Simulation summary

crystal & system & theory & remark & solute segregation energy, referenced to a substitutional site in bulk W (negative values favour segregation) [eV] \\
\hline
Si at the Σ19 (116) symmetric tilt grain boundary about [11̄0] in bcc W & solute on the W site 1.9 Å away from the interface plane, boundary area of 0.62 nm² per solute atom & r²SCAN & this method missed its lab check & -0.84 \\